DFT results

* tetragonal K5AgO2Te (space group P4/mmm): MACE-MPA-0 (machine-learned potential) lowest zone-center optical phonon frequency (negative if imaginary) 63.96 cm-1
* cubic Mg6TiO8 (space group Fm-3m): SevenNet-0 (machine-learned potential) (remark: without LO-TO splitting) ω_max(Γ) 612 cm-1
* orthorhombic In3Ga5Sb5As3 (space group Pmm2), +1.5% (100) biaxial strain: r2SCAN meta-GGA lattice parameter along the a axis 4.287 Å, b lattice parameter 4.401 Å, cell length c 24.92 Å, theoretical density 5.392 g/cm³, average nearest-neighbor distance ⟨dNN⟩ 2.638 Å, shortest Ga–neighbor distance in the first coordination shell 2.542 Å
* trigonal Nb2Pt3S6Se4 (space group P3m1): PBEsol+DMFT largest long-lived d-shell local moment in the paramagnetic state 0.256 μB, largest instantaneous d-shell magnetic moment 1.709 μB, quasiparticle mass enhancement 1.156
* BaLa2FeO6 (space group R-3): DFT (PBEsol) largest on-site spin moment 1.759 μB
* tetragonal Ba2AlO4 (space group I4/mmm): r²SCAN+SOC calculated energy band gap 0.0 eV
* Mn6BGe2 (space group P-62m): r2SCAN meta-GGA lattice parameter along the a axis 6.471 Å, cell length c 3.177 Å, theoretical density 7.002 g/cm³, average nearest-neighbor distance ⟨dNN⟩ 2.380 Å, shortest B–neighbor distance in the first coordination shell 2.197 Å, longest B–neighbour distance in the first coordination sphere 2.197 Å
* zinc blende ZnSe (space group F-43m), initialized in the R3m phase: r2SCAN meta-GGA formation energy per atom -0.8 eV per atom; vs expt.: formation enthalpy -163 kJ/mol
* cubic ScPt7 (space group Fm-3m): DFT (PBEsol) volume 15 Å³/atom
* WN (space group P63/mmc), on the lattice of NbN: r2SCAN meta-GGA average nearest-neighbor distance ⟨dNN⟩ 2.210 Å, mean bond length between the W site and its 6 nearest neighbours 2.222 Å
* SnAu2SbBi2 (space group Cm): PET-MAD-S 1.6 (machine-learned potential) (remark: doubtful: it relaxed to a cell whose proportions differ from the given one's by over 8%) volume 28 Å³/atom
* tetragonal Ta2Fe3Al (space group P4/mmm): PBEsol+DMFT largest long-lived d-shell local moment in the paramagnetic state 0.766 μB, largest instantaneous d-shell magnetic moment 1.801 μB, quasiparticle mass enhancement 1.792